Simulation summary

DFT (PBEsol) gives MgGa5 in R32, no. 155 a resistivity times mean free path, ρλ (along c) of 6.995 10⁻¹⁶ Ω m².

DFT (PBEsol) predicts that SrAgLiSi2 in I-4m2, no. 119 (on the lattice of SrAgCuSi2) has a resistivity times mean free path, ρλ (along c) of 10.91 10⁻¹⁶ Ω m².